Calculated properties

Compound; Symmetry; System; Functional; Remark; Result
GaRuO4; P21/c; -; r²SCAN shifted to the HSE06 gap; -; "theoretical onset energy in excess of the band gap Eg 0.14 eV; direct optical absorption onset E_onset at 10 μm⁻¹ 2.09 eV; absorption coefficient at 589 nm from direct transitions 12 per μm; η_max of an ideal 0.5 μm thick solar cell (direct transitions only) 24.1 %"
Ta4BS5; C2/m; -; r2SCAN; -; "shortest Ta–B bond length 2.15 Å; shortest Ta–S bond length 2.44 Å"
cubic W₃Ti; Fm3̄m; -; r2SCAN; -; "total DOS at the Fermi energy calculated with SOC 0.80 per eV per atom; cohesive energy Ec including the spin-orbit interaction 6.89 eV per atom"
Rb2Cd2O3; P21/c; -; r2SCAN; -; "EFG tensor eigenvalue Vzz for Rb 8.28 ×10²¹ V/m²; rubidium electric field gradient (EFG) asymmetry parameter 0.50; Rb quadrupolar coupling magnitude 26.7 MHz; highest Rb NQR frequency 13.9 MHz; EFG tensor eigenvalue Vzz for Cd 9.27 ×10²¹ V/m²; cadmium electric field gradient (EFG) asymmetry parameter 0.12"
tetragonal Hg₂Rh; P4/mmm; -; r2SCAN; -; "reflectivity for light of wavelength 450 nm 33 %; reflectivity for light of wavelength 550 nm 40 %; reflectivity for light of wavelength 633 nm 49 %; reflectivity for light of wavelength 650 nm 51 %"
CaAgZn4; F-43m; -; r2SCAN; -; "Ag 4d electron count per atom (filled states) 9.9; band center ε_4d − EF of occupied Ag states -5.22 eV; Zn 3d electron count per atom (filled states) 10; band center ε_3d − EF of occupied Zn states -7.97 eV"
monoclinic Ru₂O₅; C2/m; 99Ru Mössbauer spectrum; r2SCAN; -; "Ru Mössbauer isomer shift with respect to ruthenium metal -0.01 mm/s; Mössbauer quadrupole coupling of ruthenium 0.62 mm/s; EFG tensor eigenvalue Vzz for Ru 7.96 ×10²¹ V/m²; ruthenium electric field gradient (EFG) asymmetry parameter 0.90"
orthorhombic Sn₂AlMg₃; Cmmm; 119Sn Mössbauer spectrum; r2SCAN; -; "Sn isomer shift relative to CaSnO₃ or SnO₂ 2.29 mm/s; ΔEQ(Sn) 0.90 mm/s; EFG tensor eigenvalue Vzz for Sn -10.5 ×10²¹ V/m²; tin electric field gradient (EFG) asymmetry parameter 0.40"
monoclinic HfK₂F₆; C2/c; -; r²SCAN + spin-orbit coupling; -; "valence-band spin-splitting energy 0.00 meV; spin-splitting coefficient αVB 0.00 eV Å; conduction-electron spin splitting 0.00 meV; conduction-band spin-splitting constant α 0.00 eV Å"
monoclinic W₃TaTi; Cm; -; r2SCAN; -; "spectral width of the indefinite-permittivity range 0.00 eV; mean imaginary dielectric constant ε₂ due to interband transitions at wavelengths of 800 to 2500 nm 52"
monoclinic Ga₄In₂Sr₃; C2/m; -; r2SCAN; metallic, and in good metals electrons carry most of the heat; "B/G ratio 1.40; compressional wave velocity 4.04 km/s; sound velocity vT (shear mode) 2.45 km/s; mean acoustic wave velocity 2.70 km/s; θ_Debye 265 K; minimum lattice contribution to the thermal conductivity 0.54 W m-1 K-1"
orthorhombic PdNbSi; Pnma; -; r2SCAN; -; theoretical E_gap 0.00 eV
monoclinic Np₂UNa₃S₆; C2/m; -; r2SCAN; -; "shortest U–S bond length 2.81 Å; shortest Np–S bond length 2.83 Å; shortest Na–S bond length 2.94 Å"
monoclinic Rh₂BiSe₂; P2₁/m; -; HSE06; -; theoretical energy gap including spin-orbit interaction 0.00 eV
orthorhombic NiZrP₂; Pnma; -; r2SCAN; -; "bare plasma frequency ωpl 2.93 eV; Fermi velocity vF (rms) 3.49 ×10⁵ m/s; ρλ 20.8 ×10⁻¹⁶ Ω m²; lowest plasma frequency ωp 2.70 eV; maximum Drude plasma frequency 3.32 eV; resistivity–mean free path product along the best axis 16.4 ×10⁻¹⁶ Ω m²"
Ca2SnS3; Immm; -; r2SCAN; -; "elastic stiffness constant C44 25.1 GPa; elastic stiffness constant C55 56.3 GPa; elastic stiffness constant C66 25.5 GPa"